Computed values

Within r2SCAN+U, MgTi2VO6 (R3) (at 300 K) is found to have a phonon frequency at which cumulative κ_lat reaches 50% of the total of 103 cm⁻¹ and a phonon frequency at which cumulative κ_lat reaches 90% of the total of 225 cm⁻¹.
Within DFT-r2SCAN, Ba4Cu3SnO9 (Pm-3n) (at 600 K) is found to have a phonon frequency at which cumulative κ_lat reaches 50% of the total of 60 cm⁻¹ and a phonon frequency at which cumulative κ_lat reaches 90% of the total of 183 cm⁻¹.